Computed values

compound & case & theory & remark & reaction energy before product desorption, relative to the separated reactants [eV] \\
\hline
clean Ru(0001) & reaction [C2H2N3]H* + HfCp(NMe2)3 → [C2H2N3]Hf(C5H5)(NMe2)2* + HNMe2 (HfCp(NMe2)3 = (cyclopentadienyl)tris(dimethylamido)hafnium) at a full inhibitor layer of 1,2,4-triazole (bound by triazole → C2H3N3*; 3.8 per nm²), less one molecule per cell,, supercell area of 1.57 nm² & optB88-vdW//r2SCAN+rVV10 & not checked against measurements & -1.24 \\